Computed values

Task: estimate the DFT-r2SCAN result for N_Si at the Si core of the basal-plane 90° Shockley partial dislocation in SiC (P63mc, #186) (4H polytype, Burgers vector 1/3⟨1-100⟩, line along ⟨11-20⟩, glide plane (0001), core structure: glide set, with the single-period reconstruction, one defect per 12.3 Å of line) (remark: this method missed its lab check in Si; the clean core has a lower form, which was corrected for).
Answer: segregation energy from the bulk (charge state +1) to the dislocation core (charge state 0), Fermi level at mid-gap, sign chosen so that positive means attraction 3.44 eV, binding energy to the dislocation in charge state +1 (positive = attractive) 2.92 eV, binding energy to the dislocation in charge state 0 (positive = attractive) 3.47 eV and binding energy to the dislocation in charge state -1 (positive = attractive) 3.78 eV

Q: What does HSE06 on r2SCAN geometries give for Zr_i at the core of the vacancy-type Frank partial dislocation in Si (Fd-3m, #227) (Burgers vector 1/3⟨111⟩, line along ⟨110⟩, fault plane (111), core structure: 5/7 ring, with every atom fourfold, one defect per 15.4 Å of line) (remark: the same calculation in r2SCAN missed its lab check)?
A: The segregation energy from the bulk (charge state +1) to the dislocation core (charge state 0), Fermi level at mid-gap, sign chosen so that positive means attraction is 1.78 eV, the binding energy to the dislocation in charge state +1 (positive = attractive) is 1.55 eV and the binding energy to the dislocation in charge state 0 (positive = attractive) is 2.15 eV.

Q: What does DFT-r2SCAN give for Ga-site Al at the 90° As-core Shockley partial in GaAs (F-43m, #216) (Burgers vector 1/6⟨112⟩, line along ⟨110⟩, glide plane (111), core structure: glide set, with the double-period reconstruction, one defect per 16.0 Å of line) (remark: this method missed its lab check in Si)?
A: The binding energy to the dislocation (positive = attractive) at a Fermi level 0.2 eV above the VBM is 0.02 eV and the binding energy to the dislocation (positive = attractive) at a Fermi level 0.82 eV above the VBM is 0.53 eV.